Simulation summary

C2 Na2 Pt1 (P-3m1, No. 164) by r2SCAN's bands fitted to HSE06's (with spin-orbit coupling) => energy gap E<sub>g</sub> of the band structure used, at the HSE06+SOC level 0.62 eV
ZnInAsS (R3m) by r2SCAN's bands fitted to HSE06's (with spin-orbit coupling) => energy gap E<sub>g</sub> of the band structure used, at the HSE06+SOC level 0.77 eV
Ag1 Ga5 Te8 (P-42m, No. 111) by r2SCAN's bands fitted to HSE06's (with spin-orbit coupling) => energy gap E<sub>g</sub> of the band structure used, at the HSE06+SOC level 0.85 eV
antimony(III) phosphate (P2<sub>1</sub>/m, No. 11) by r2SCAN's bands fitted to HSE06's (with spin-orbit coupling) => energy gap E<sub>g</sub> of the band structure used, at the HSE06+SOC level 5.42 eV
chalcopyrite CdGeP2 (I-42d) by r2SCAN's bands fitted to HSE06's (with spin-orbit coupling) => energy gap E<sub>g</sub> of the band structure used, at the HSE06+SOC level 1.95 eV
ordered Ge<sub>0.125</sub>Si<sub>0.875</sub> (P-43m, No. 215) by r2SCAN's bands fitted to HSE06's (with spin-orbit coupling) => energy gap E<sub>g</sub> of the band structure used, at the HSE06+SOC level 0.94 eV
Na3AlP2 (Ibam) by r2SCAN's bands fitted to HSE06's (with spin-orbit coupling) => energy gap E<sub>g</sub> of the band structure used, at the HSE06+SOC level 2.19 eV
Cu1 Na1 Se2 (P2<sub>1</sub>/c, No. 14), temperature: 600, bands: hse06, carriers: electrons, doping: 19 by r2SCAN's bands fitted to HSE06's (with spin-orbit coupling) => energy gap E<sub>g</sub> of the band structure used, at the HSE06+SOC level 0.95 eV
sulvanite-type copper tantalum telluride by r2SCAN's bands fitted to HSE06's (with spin-orbit coupling) => energy gap E<sub>g</sub> of the band structure used, at the HSE06+SOC level 1.58 eV
Mg2CdSeS2 (Cmc21) by r2SCAN's bands fitted to HSE06's (with spin-orbit coupling) => energy gap E<sub>g</sub> of the band structure used, at the HSE06+SOC level 3.36 eV
Cd1 In1 Sb1 Te1 (R3m, No. 160) by r2SCAN's bands fitted to HSE06's (with spin-orbit coupling) => energy gap E<sub>g</sub> of the band structure used, at the HSE06+SOC level 0.55 eV
aluminium monosulfide (P6<sub>3</sub>/mmc, No. 194) by r2SCAN's bands fitted to HSE06's (with spin-orbit coupling) => energy gap E<sub>g</sub> of the band structure used, at the HSE06+SOC level 2.00 eV
S2 Sc2 Se1 (Fddd, No. 70), temperature: 300, bands: hse06, carriers: holes, doping: 19 by r2SCAN's bands fitted to HSE06's (with spin-orbit coupling) => energy gap E<sub>g</sub> of the band structure used, at the HSE06+SOC level 1.55 eV
MgHgCd2Te4 (I-42m) by r2SCAN's bands fitted to HSE06's (with spin-orbit coupling) => energy gap E<sub>g</sub> of the band structure used, at the HSE06+SOC level 1.32 eV
Bi2 O6 Sr1 (P-31m, No. 162) by r2SCAN's bands fitted to HSE06's (with spin-orbit coupling) => energy gap E<sub>g</sub> of the band structure used, at the HSE06+SOC level 2.84 eV
ordered AgInSe<sub>0.5</sub>S<sub>1.5</sub> (C2, No. 5) by r2SCAN's bands fitted to HSE06's (with spin-orbit coupling) => energy gap E<sub>g</sub> of the band structure used, at the HSE06+SOC level 1.36 eV
ordered In<sub>0.5</sub>Al<sub>0.5</sub>Sb (I-42d, No. 122), temperature: 900, bands: hse06, carriers: holes, doping: 19 by r2SCAN's bands fitted to HSE06's (with spin-orbit coupling) => energy gap E<sub>g</sub> of the band structure used, at the HSE06+SOC level 1.15 eV
kesterite Ag2ZnGeS4 (I-4) by r2SCAN's bands fitted to HSE06's (with spin-orbit coupling) => energy gap E<sub>g</sub> of the band structure used, at the HSE06+SOC level 2.27 eV
Rb2 Te3 (Pnma, No. 62) by r2SCAN's bands fitted to HSE06's (with spin-orbit coupling) => energy gap E<sub>g</sub> of the band structure used, at the HSE06+SOC level 1.35 eV
tricalcium dinitride (R-3c, No. 167) by r2SCAN's bands fitted to HSE06's (with spin-orbit coupling) => energy gap E<sub>g</sub> of the band structure used, at the HSE06+SOC level 1.72 eV
Ba1 Ge1 H1 In1 (P3m1, No. 156) by r2SCAN's bands fitted to HSE06's (with spin-orbit coupling) => energy gap E<sub>g</sub> of the band structure used, at the HSE06+SOC level 0.69 eV
SbAs3Te6 (P21/m) by r2SCAN's bands fitted to HSE06's (with spin-orbit coupling) => energy gap E<sub>g</sub> of the band structure used, at the HSE06+SOC level 0.54 eV
Li2CdSnS4 (Pmn21) by r2SCAN's bands fitted to HSE06's (with spin-orbit coupling) => energy gap E<sub>g</sub> of the band structure used, at the HSE06+SOC level 3.08 eV
As1 Cd1 Ge1 P1 (I2<sub>1</sub>2<sub>1</sub>2<sub>1</sub>, No. 24) by r2SCAN's bands fitted to HSE06's (with spin-orbit coupling) => energy gap E<sub>g</sub> of the band structure used, at the HSE06+SOC level 1.07 eV